Computed values

compound	symmetry	method	index of refraction at 589 nm (excitons included)
Bi2SrO4	C2/m, #12	HSE06+BSE	2.353